First-principles data

WGePbO6 [P2, no. 3], lattice parameters set to ZrGePbO6 values
functional: HSE06@PBE
theoretical minimum direct energy gap: 4.501 eV